Simulation summary

compound	symmetry	system	method	remark	result
InGaScAlO6	Cm	-1.5% uniaxial strain along [010]	LDA	doubtful: it includes the strain energy of another functional's geometry	strain energy 0.040 meV/atom
Ga3B2NP4	R3m	strained +4.5% in shear between [0001] and [11-20]	r²SCAN	-	strain energy 6.697 meV/atom; shear stress 3.166 GPa
Zr3GeO8	I-42m	(001) plane strained biaxially by +1.6%, remaining dimensions unchanged	LDA	-	strain energy 10.09 meV/atom; mean in-plane stress σ∥ (positive = tensile) 9.214 GPa
Ba2FeNbO6	P4/mmm	(001) plane strained biaxially by +3%, remaining dimensions unchanged	PET-OMat-S (machine-learned potential)	not the ground state	strain energy 25.72 meV/atom; mean in-plane stress σ∥ (positive = tensile) 9.065 GPa
ordered Hg0.25Zn0.75Te	P3m1	(11-20) plane strained biaxially by +3%, remaining dimensions unchanged	r²SCAN	doubtful	strain energy 17.20 meV/atom
cubic WO3	-	under uniaxial strain of -1.5% in the [001] direction	vdW-DF-cx	-	strain energy 6.796 meV/atom; stress along the uniaxial loading direction (positive for tension) -10.70 GPa
Ba2ZrTiO6	P4/mmm	under uniaxial strain of +0.8% in the [001] direction	GGA-PBEsol	-	strain energy 0.695 meV/atom; stress along the uniaxial loading direction (positive for tension) 2.140 GPa
In2GaAlSbAs3	Cm	under uniaxial strain of -3% in the [100] direction	LDA	-	strain energy 7.373 meV/atom; stress along the uniaxial loading direction (positive for tension) -2.906 GPa